{"formula": "Si(110) surface with its remaining dangling bonds terminated by H", "case": "reaction H2S(g) → SH* + H* (dissociative adsorption) at two bonded surface atoms (bare Si and bare Si), in-plane supercell area 1.25 nm²", "xc": "rev-vdW-DF2//r2SCAN+rVV10", "remark": "not checked against measurements", "ΔE_ads before reaction (negative if bound) [eV]": -0.80, "energy change on going from the separated reactants to the product [eV]": -2.54}
{"formula": "α-cristobalite SiO2(101) with 4.9 single silanols per nm²", "case": "reaction O-H* + SiH2(NHtBu)2 → O-SiH(NHtBu)2* + H2 (first ligand exchange), 1.63 nm² cell", "xc": "RPBE//r2SCAN+rVV10", "remark": "not checked against measurements", "pre-reaction adsorption energy (negative = energetically favorable) [eV]": 0.12, "overall reaction energy ΔE (isolated reactants → isolated products) [eV]": -0.86, "E(adsorbed products before desorption) − E(separated reactants) [eV]": -0.83, "desorption energy of the gas-phase product [eV]": -0.03}